- Rb2AgInBrCl5 in #107: PET-MAD-S 1.6 (machine-learned potential) (remark: doubtful: the cell and its end members may not have kept one structure) energy relative to the composition-weighted average of Rb2AgInBr6 and Rb2AgInCl6 in their Fm-3m forms 3.083 meV/atom